First-principles data

Task: estimate the DFT (r2SCAN) result for Be4Te3Se (space group #38) (+3% biaxial strain in the (010) plane).
Answer: mean atomic volume 23.0 Å³ per atom

Q: What does DFT-PBEsol give for Mg4N2Se (space group #63)?
A: The transverse elastic wave velocity in the polycrystal is 3.909 km s⁻¹ and the θD from elastic constants is 537.3 K.

Task: estimate the rev-vdW-DF2 result for ZrHfAg (space group #129).
Answer: DOS near EF (about ±0.2 eV) 0.959 states/eV per atom

Q: What does DFT (r2SCAN) give for La5Ga (space group #65)?
A: The mean atomic volume is 32.3 Å³ per atom.

Q: What does LDA (VWN) give for Zr3CuZn2 (space group P4/mmm)?
A: The computed band gap is 0.00 eV.

Task: estimate the DFT-PBEsol result for Rb2KPdCl4F2 (space group C2/m).
Answer: DOS near EF (about ±0.4 eV) 0.311 states/eV per atom and maximum phonon frequency at Γ (simulation cell) 492.9 1/cm

Q: What does DFT-PBEsol give for LiYPdSn (space group #216)?
A: The mean atomic volume is 18.4 Å³ per atom.

Task: estimate the DFT-PBEsol result for NaCl2 (space group #139).
Answer: mean atomic volume 26.3 Å³ per atom

Q: What does SevenNet-l3i5+D3(BJ) (machine-learned potential) give for Lu3ScC2Cl4 (space group #6)?
A: The mean atomic volume is 19.7 Å³ per atom.

Task: estimate the r²SCAN50 result for SiGe3O8 (space group #81) (+2.4% biaxial strain in the (001) plane).
Answer: mean atomic volume 16.3 Å³ per atom

Task: estimate the DFT-PBEsol result for Ag3BiSe4 (space group #215).
Answer: lowest Γ-point phonon frequency excluding acoustic modes (imaginary reported as negative) 25.04 1/cm

Task: estimate the DFT-PBEsol result for Na2MnSnS4 (space group #82).
Answer: mean atomic volume 24.7 Å³ per atom

Task: estimate the SOGGA result for MgCdO2 (space group R3m) (at 2 GPa).
Answer: lowest Γ-point phonon frequency excluding acoustic modes (imaginary reported as negative) 76.33 1/cm

Task: estimate the DFT-PBEsol result for Cs2Pb2O3 (space group #166) (remark: doubtful).
Answer: average high-frequency dielectric constant 4.959 and directionally averaged long-wavelength refractive index 2.227

Task: estimate the TASK result for AcRhH6 (space group #166) (-1% biaxial strain in the (0001) plane).
Answer: computed band gap 3.22 eV

Q: What does DFT-PBEsol give for Pd3Pt5B4 (space group #8)?
A: The mean atomic volume is 12.7 Å³ per atom.

Task: estimate the rVV10 result for Al2S2ClBr (space group #8) (-1.2% biaxial strain in the (010) plane).
Answer: computed direct band gap 3.135 eV

Task: estimate the MACE-MPA-0 (machine-learned potential) result for Zr2VW (space group #166).
Answer: elastic modulus C44 35.25 GPa, maximum phonon frequency at Γ (simulation cell) 150.8 1/cm, VRH Poisson's ratio 0.387, longitudinal sound speed in the polycrystalline material 4.243 km s⁻¹, transverse elastic wave velocity in the polycrystal 1.825 km s⁻¹ and θD from elastic constants 231.3 K

Task: estimate the DFT-PBEsol result for Ta3Pd (space group #223).
Answer: DOS near EF (about ±0.2 eV) 1.054 states/eV per atom

Task: estimate the DFT (LDA) result for titanium trialuminide (TiAl3) (space group #47).
Answer: lowest Γ-point phonon frequency excluding acoustic modes (imaginary reported as negative) 104.1 1/cm

Q: What does DFT-PBEsol give for Sr3AuN (space group #221)?
A: The E_form is -0.57 eV atom⁻¹.

Q: What does CAM-B3LYP give for HfSnSSe3 (space group #156) (at 4 GPa)?
A: The computed band gap is 3.37 eV.

Q: What does DFT-PBEsol give for ZnAgCl3 (space group #162) (remark: doubtful)?
A: The harmonic average of the effective mass of holes over crystal directions is 2.358 m0.

Task: estimate the hybrid DFT (HSE06) result for MgCdSe2 (space group #123).
Answer: computed band gap 0.38 eV